Computed values

ZnCdAl4O8 [C2/m] by HSE06 hybrid DFT → theoretical density 4.909 g/cm3, mean NN distance 1.865 Å, unit-cell edge length a 9.983 Å, lattice parameter b 5.877 Å, c lattice constant 5.740 Å, β (conventional cell) 123.8 deg
NbMo3 [#71] by r2SCAN meta-GGA → theoretical density 9.788 g/cm3, mean NN distance 2.742 Å, unit-cell edge length a 3.182 Å, lattice parameter b 4.502 Å, c lattice constant 9.017 Å, mean Nb-site bond distance (CN = 14) 2.942 Å
zinc-blende SiGe [F-43m], +2.4% uniaxial strain along [001] by HSE06 hybrid DFT → theoretical density 3.865 g/cm3, mean NN distance 2.414 Å, shortest Ge nearest-neighbour distance 2.414 Å, maximum distance from Ge to its first-shell neighbors 2.414 Å, ⟨ε_⊥⟩ -0.595 %
Y3Au3Ag3Al2Ga [#44] by r2SCAN meta-GGA → theoretical density 9.226 g/cm3, mean NN distance 2.869 Å, unit-cell edge length a 4.771 Å, lattice parameter b 14.39 Å, c lattice constant 6.840 Å, average distance from Al to its 8 nearest neighbors 2.886 Å
Zn4STe3 [Amm2] by HSE06 hybrid DFT → theoretical density 5.272 g/cm3, mean NN distance 2.511 Å, unit-cell edge length a 4.230 Å, lattice parameter b 8.454 Å, c lattice constant 11.91 Å, mean Zn-site bond distance (CN = 4) 2.590 Å
Zr2SnS2Se4 [#156] by r²SCAN+D3(BJ) → theoretical density 5.086 g/cm3, mean NN distance 2.640 Å, unit-cell edge length a 3.752 Å, c lattice constant 18.24 Å, mean Zr-site bond distance (CN = 6) 2.657 Å
La4HfZr3Ge4 [C2/m] by r2SCAN meta-GGA → theoretical density 7.068 g/cm3, mean NN distance 2.990 Å, unit-cell edge length a 6.066 Å, lattice parameter b 16.58 Å, c lattice constant 6.066 Å, β (conventional cell) 90.45 deg
La2PtGe3 [Imm2] by r2SCAN meta-GGA → theoretical density 8.225 g/cm3, mean NN distance 2.727 Å, unit-cell edge length a 4.313 Å, lattice parameter b 4.366 Å, c lattice constant 14.81 Å, mean Ge-site bond distance (CN = 3) 2.493 Å
Mg5CdPt4Au2 [#139] by r2SCAN meta-GGA → theoretical density 11.88 g/cm3, mean NN distance 2.749 Å, unit-cell edge length a 4.292 Å, c lattice constant 21.36 Å, average distance from Mg to its 12 nearest neighbors 2.868 Å, average distance from Cd to its 12 nearest neighbors 2.886 Å
PdAl [Pmmn] by DFT (PBEsol) → theoretical density 7.588 g/cm3, mean NN distance 2.552 Å, unit-cell edge length a 2.989 Å, lattice parameter b 3.662 Å, c lattice constant 5.335 Å, mean Pd-site bond distance (CN = 12) 2.771 Å [experimental value: PdAl (rhombohedral, R-3): density = 7.75 g/cm³ (298 K, X-ray density, X-ray diffraction)]
Ba2PI [#166] by DFT (PBEsol) → theoretical density 4.595 g/cm3, mean NN distance 3.292 Å, unit-cell edge length a 4.688 Å, c lattice constant 24.63 Å, mean I-site bond distance (CN = 6) 3.651 Å [experimental value: density = 4.48 g/cm³ (anti-α-NaFeO2 type), a = 4.68, c = 24.69 Å (anti-α-NaFeO2 type)]
KRbRuS2Cl4 [#119] by r2SCAN meta-GGA → theoretical density 3.069 g/cm3, mean NN distance 2.550 Å, unit-cell edge length a 7.425 Å, c lattice constant 8.470 Å, mean first-shell distance at the S site 2.145 Å
ZnIn3SbTe4 [#1] by HSE06 hybrid DFT → theoretical density 5.514 g/cm3, mean NN distance 2.736 Å, unit-cell edge length a 6.308 Å, lattice parameter b 7.709 Å, c lattice constant 7.734 Å, mean Sb-site bond distance (CN = 4) 2.769 Å
Na2Li2SnO4 [#12] by r2SCAN meta-GGA → theoretical density 3.801 g/cm3, mean NN distance 2.038 Å, unit-cell edge length a 10.94 Å, lattice parameter b 3.186 Å, c lattice constant 7.720 Å, β (conventional cell) 128.0 deg
Cs2TlPO4 [#44] by r2SCAN meta-GGA → theoretical density 5.469 g/cm3, mean NN distance 2.031 Å, unit-cell edge length a 6.003 Å, lattice parameter b 8.761 Å, c lattice constant 6.525 Å, mean Cs-site bond distance (CN = 7) 3.123 Å
MgGa2Se4 [#227] by HSE06 hybrid DFT → theoretical density 4.971 g/cm3, mean NN distance 2.572 Å, unit-cell edge length a 10.86 Å, mean Ga-site bond distance (CN = 6) 2.600 Å
ZrRhAu2 [#123] by r2SCAN meta-GGA → theoretical density 14.20 g/cm3, mean NN distance 2.881 Å, unit-cell edge length a 4.075 Å, c lattice constant 4.142 Å, mean Zr-site bond distance (CN = 12) 2.897 Å
B2 MnPd, under biaxial strain of -1.2% in the (001) plane by r2SCAN meta-GGA (remark: not the ground state) → theoretical density 8.839 g/cm3, mean NN distance 2.701 Å, shortest Pd nearest-neighbour distance 2.701 Å, maximum distance from Pd to its first-shell neighbors 2.701 Å, strain perpendicular to the (001) plane 3.170 %
SrPtPdGa2 [#119] by DFT (PBEsol) → theoretical density 9.090 g/cm3, mean NN distance 2.665 Å, unit-cell edge length a 4.241 Å, c lattice constant 10.74 Å, mean Pt-site bond distance (CN = 4) 2.510 Å
MoGeO2 [C2/m] by rVV10 → theoretical density 6.641 g/cm3, mean NN distance 2.145 Å, unit-cell edge length a 4.966 Å, lattice parameter b 2.855 Å, c lattice constant 7.265 Å, β (conventional cell) 103.1 deg
Pb6SnS7 [#166] by HSE06 hybrid DFT → theoretical density 7.157 g/cm3, mean NN distance 2.968 Å, unit-cell edge length a 4.205 Å, c lattice constant 72.10 Å, mean S-site bond distance (CN = 6) 2.974 Å
TiPdIn [#194] by r2SCAN meta-GGA → theoretical density 8.640 g/cm3, mean NN distance 2.711 Å, unit-cell edge length a 4.642 Å, c lattice constant 5.543 Å, mean In-site bond distance (CN = 11) 2.881 Å
Pb2CdSnTe4 [R-3m] by r2SCAN meta-GGA → theoretical density 7.400 g/cm3, mean NN distance 3.159 Å, unit-cell edge length a 4.511 Å, c lattice constant 44.16 Å, mean Te-site bond distance (CN = 6) 3.190 Å
Sr2Mg2SeS3 [#25] by r2SCAN meta-GGA → theoretical density 3.441 g/cm3, mean NN distance 2.631 Å, unit-cell edge length a 4.059 Å, lattice parameter b 4.994 Å, c lattice constant 9.501 Å, average distance from Sr to its 7 nearest neighbors 3.178 Å
Ga4AlP3Sb2 [#160] by r2SCAN meta-GGA → theoretical density 4.524 g/cm3, mean NN distance 2.431 Å, unit-cell edge length a 4.055 Å, c lattice constant 49.67 Å, mean P-site bond distance (CN = 4) 2.426 Å
InGa2P2Sb [#8] by r2SCAN meta-GGA → theoretical density 4.872 g/cm3, mean NN distance 2.462 Å, unit-cell edge length a 18.05 Å, lattice parameter b 4.113 Å, c lattice constant 8.283 Å, β (conventional cell) 103.7 deg
NbRhNi [#107] by r2SCAN meta-GGA → theoretical density 9.972 g/cm3, mean NN distance 2.620 Å, unit-cell edge length a 3.199 Å, c lattice constant 8.285 Å, mean Ni-site bond distance (CN = 10) 2.669 Å
CrGe2 [#180] by r2SCAN meta-GGA → theoretical density 8.024 g/cm3, mean NN distance 2.564 Å, unit-cell edge length a 4.640 Å, c lattice constant 6.568 Å, mean Ge-site bond distance (CN = 10) 2.635 Å
Cs3NaMoWO8 [#156] by HSE06 hybrid DFT → theoretical density 4.647 g/cm3, mean NN distance 2.093 Å, unit-cell edge length a 6.422 Å, c lattice constant 8.298 Å, average distance from Mo to its 4 nearest neighbors 1.760 Å, average distance from W to its 4 nearest neighbors 1.775 Å
TaCo2Ru [#123] by r2SCAN meta-GGA → theoretical density 13.10 g/cm3, mean NN distance 2.616 Å, average distance from Co to its 12 nearest neighbors 2.617 Å, average distance from Ru to its 12 nearest neighbors 2.617 Å
In4Al3Sb7 [R3m] by HSE06 hybrid DFT → theoretical density 5.078 g/cm3, mean NN distance 2.732 Å, unit-cell edge length a 4.513 Å, c lattice constant 77.46 Å, mean Sb-site bond distance (CN = 4) 2.766 Å
YRhPdIn [#216] by r2SCAN meta-GGA → theoretical density 9.205 g/cm3, mean NN distance 2.892 Å, unit-cell edge length a 6.680 Å, mean Rh-site bond distance (CN = 8) 2.892 Å